| compound | symmetry | case | functional | remark | result |
|---|---|---|---|---|---|
| hexagonal La2O3 | P-3m1 | Co on La's site, charge +2, spin 3, about Cs symmetry, nucleus: O with 5 La at 2.67 to 2.81 Å and 4 O at 2.96 to 2.98 Å, 3.35 Å from the atom with the most spin | r²SCAN on HSE06 geometries | a lower, rearranged state exists; in a test radical the isotropic part was over 25% off the all-electron value | isotropic ¹⁷O hyperfine constant A_iso -14.8 MHz; axial component of the ¹⁷O hyperfine tensor, (A∥ − A_iso)/2 -19.8 MHz |
| one Rh adatom at the A step of Hf(0001), the step with a square microfacet | - | - | transition-state theory on r²SCAN+rVV10 with PBEsol's prefactor | this method missed its lab check on barriers; the slab's magnetism may be an artefact | k_edge per path for hopping along the step foot (T = 25 °C) 0.063 s⁻¹; k_edge per path for hopping along the step foot (T = 100 °C) 36 s⁻¹; k_edge per path for hopping along the step foot (T = 250 °C) 50000 s⁻¹; k_edge per path for hopping along the step foot (T = 400 °C) 2.8e+06 s⁻¹ |
| Ge dangling bond back-bonded to three Si atoms near the SiO2/relaxed Si0.75Ge0.25(001) interface | - | 0.5 Å into the Si0.75Ge0.25 from interface 2, total charge 0, reaction: Ge• + H2O → Ge-OH + H | DFT-r2SCAN | one path at one site in one model; the released atom ends up bonded, not free; the reactants have a lower arrangement; not checked against measurements | activation barrier in the forward direction 0.94 eV; energy difference between final and initial states, E_f − Ei 0.26 eV |
| sapphire (Al2O3) | - | Zn(Al)-Si(Al) pair, charge +1, spin 1/2, about C1 symmetry, nucleus: O with 4 Al at 1.85 to 1.99 Å, 5.92 Å from the atom with the most spin | PBEsol on HSE06 geometries | - | isotropic ¹⁷O hyperfine constant A_iso -3.27 MHz; axial component of the ¹⁷O hyperfine tensor, (A∥ − A_iso)/2 -5.20 MHz; CQ(¹⁷O) 2.21 MHz; Voronoi atomic spin population ρ 0.032 electrons |
| amorphous-phase Al2SiO5 | - | reaction Si-O + HCl → Si-Cl + H-O of one molecule with one Si-O bond, at one 1.61 Å bond picked for a low product, with the attacked Si bonded to 4 O, and the leaving O to 1 Si and 1 Al at an angle of 113° to the bond, in the product | r²SCAN+rVV10 | a learned potential made the glass; other bonds change too; the molecule splits at another bond first | distance between the attacked Si and the leaving O 3.32 Å; Si–Cl_mol distance at the attacked Si 2.02 Å; separation between the incoming molecule's Cl and the transferred H 2.88 Å; O(leaving)–H(transferred) distance 0.97 Å |
| uncoated beta-Mo2N(001) | - | ordered monolayer of the thiol C8H18S (R-SH → RS* + ½ H2, R = octyl) | r²SCAN+rVV10 on rev-vdW-DF2 geometries | not checked against measurements; r2SCAN+rVV10's magnetism here may be an artefact; the uncoated surface has a lower, rebuilt form; a small difference, which magnifies errors | incremental reaction energy per added molecule (3.69 → 5.54 nm⁻², negative if exothermic) -2.4 eV |
| alpha-quartz O2Si | P3221 | Li(i)-C(Si) pair, charge 0, spin 1/2, about C1 symmetry, nucleus: Si with 4 O at 1.61 to 1.64 Å, 2.66 Å from the atom with the most spin | DD-PBE0 on HSE06 geometries | - | Voronoi atomic spin population ρ 0.004 electrons |
| wurtzite AlN | P63mc | Ca(Al)-Ca(Al) pair, lowest formation energy configuration for each q | DFT-HSE06 | the spin is unsure; not checked against measurements | transition level ε(+1/0) measured from the VBM 0.60 eV; pressure coefficient of the energy separation from the VBM up to the (+1/0) level -1 meV/GPa; linear pressure coefficient of E_CBM − ε(+1/0) 45 meV/GPa |
| gaseous AlMe2(NC4H8)⁻ | - | doublet, anion of: dimethyl(pyrrolidino)aluminium | ωB97X-D3(BJ) | the ion is at best metastable | ZPE 5.149 eV |
| Si3N4/GaN structure with polar interfaces | - | Si atom (bonded to 4 N at 1.77 to 1.91 Å; 3.5 Å from the defect's centre; 1.4 Å into the amorphous Si3N4 from the interface at the N face (000-1) of GaN) at interstitial H (charge +1; 0.2 Å into the amorphous Si3N4 from the interface at the N face (000-1) of GaN) in a stack | HSE06 ΔSCF | atoms' shifts narrowly missed their lab check; one small model of the interface; the frozen core made Si's shifts 12% too large in test molecules | Si 2p binding energy shift with respect to the same atom without the defect 0.32 eV |
| Mo | Im-3m | random substitution of molybdenum by indium, concentration of 12.0 per 100 host sites, no thermal vibrations, isotropic average | PBEsol + Kubo-Greenwood | - | ρ_res 88.9 uOhm cm; ρ_res/c (c = defect concentration) 7.4 μΩ cm per % of sites |
| cation-codoped polar orthorhombic HfO2 containing Sc (12.5% of cation sites) and Mo (6.25% of cation sites) | - | zero external stress, one Hf26Sc4Mo2O64 SQS supercell, one domain, index 1 for the long axis and 3 for the polar axis, pointing along P relative to fluorite | DFT-HSE06 | not checked against measurements | stress-form piezoelectric constant (e33) -1.75 C m⁻²; stress-form piezoelectric constant (e31) -2.94 C m⁻²; stress-form piezoelectric constant (e32) -1.80 C m⁻²; stress-form piezoelectric constant (e15) -0.55 C m⁻²; stress-form piezoelectric constant (e24) 0.40 C m⁻² |